{"formula": "Ti4Ag3AuZn8", "sg": "I4/mmm, tetragonal", "xc": "r2SCAN meta-GGA", "remark": "doubtful: it includes the strain energy of another functional's geometry", "energy of mixing ΔE_mix (reference states: TiAuZn2 and TiAgZn2, both in space group P4/mmm) [meV per atom]": 14.58}
{"formula": "Ti2AgAuZn4", "sg": "P4/mmm, tetragonal", "xc": "SOGGA", "remark": "doubtful: it includes the strain energy of another functional's geometry", "energy of mixing ΔE_mix (reference states: TiAuZn2 and TiAgZn2, both in space group P4/mmm) [meV per atom]": 5.441}